reaction Rh(C2H4)2(acac)* → Rh(C2H4)(acac)* + C2H4* on Rh(111) precovered with 10.2 Si per nm², 1.57 nm² cell, acac: acetylacetonate; r2SCAN+rVV10//rev-vdW-DF2 (remark: the same calculation in rev-vdW-DF2 missed its lab check on clean surfaces' barriers; no saddle was found on the path; the slab's lower magnetic state isn't used; the clean surface's value is doubtful; further bonds break past the saddle; it binds differently on the clean surface); energy of the proposed path's top less that on the clean surface, both relative to the gas: -0.88 eV